Calculated properties

[optB86b-vdW] TiTeSe₄ (Cmcm): total magnetic moment per atom = 0.0 μB/atom
[r²SCAN+rVV10] La3CO2 (P-3m1): total magnetic moment per atom = 0.0 μB/atom
[r2SCAN meta-GGA] CaLa (P4/mmm) (remark: the magnetic order is undecided): total magnetic moment per atom = 0.1 μB/atom
[r2SCAN meta-GGA] Ba3Pd2Ag2 (Immm): total magnetic moment per atom = 0.0 μB/atom
[HSE06+D3] Y₂O₂BrCl (P4mm): total magnetic moment per atom = 0.0 μB/atom
[r2SCAN meta-GGA] LiAlSi₂N₄ (I4̄): total magnetic moment per atom = 0.0 μB/atom
[r²SCAN+rVV10] GaAlSb₂ (I4̄2d): total magnetic moment per atom = 0.0 μB/atom
[r²SCAN+rVV10] BaCa₃Te₄ (R3̄m): total magnetic moment per atom = 0.0 μB/atom
[r2SCAN meta-GGA] beta-Lu₂Si₂O₇: total magnetic moment per atom = 0.0 μB/atom
[r2SCAN meta-GGA] CaAuSn (F4̄3m): total magnetic moment per atom = 0.0 μB/atom
[r²SCAN+rVV10] Ba₂La₂CuGa₃ (Pmm2): total magnetic moment per atom = 0.0 μB/atom
[r²SCAN+rVV10] Na₂ThTe₃ (C2/m): total magnetic moment per atom = 0.0 μB/atom
[r2SCAN meta-GGA] ReRh₂Ir (I4/mmm): total magnetic moment per atom = 0.0 μB/atom
[r²SCAN+rVV10] TiO2 (I-42d): total magnetic moment per atom = 0.0 μB/atom
[DFT (PBE)] Ca₅Au₄ (P2₁/c): total magnetic moment per atom = 0.0 μB/atom
[r2SCAN meta-GGA] Ti₂Hg₄N (P3̄m1): total magnetic moment per atom = 0.0 μB/atom